DFT results

* clean Ru(0001), reaction HfI4 → HfI3* + I* at a full inhibitor layer of pyridine (bound by pyridine → pyridine*; 2.5 per nm²), A = 1.57 nm² per cell: r2SCAN+rVV10 (remark: not checked against measurements; the inhibitors move aside, over an unknown barrier) adsorbed-product state energy with respect to the isolated reactants -1.76 eV
* elementary step CH<sub>2</sub>C* + * → CH<sub>2</sub>* + C* on Mo(321): RPBE//rev-vdW-DF2 (remark: not checked against measurements) reaction energy relative to isolated adsorbed species, without coadsorbate interactions 0.16 eV
* α-cristobalite SiO<sub>2</sub>(101) surface with 4.9 Cl atoms per nm², reaction Ru(tmm)(CO)3 → Ru(tmm)(CO)2* + CO (Ru(tmm)(CO)3 = tricarbonyl(trimethylenemethane)ruthenium), A = 1.63 nm² per cell: rev-vdW-DF2//r2SCAN+rVV10 (remark: not checked against measurements) adsorbed-product state energy with respect to the isolated reactants 1.26 eV, overall reaction energy, separated reactants to separated products 1.38 eV, energy required to desorb the gaseous product 0.12 eV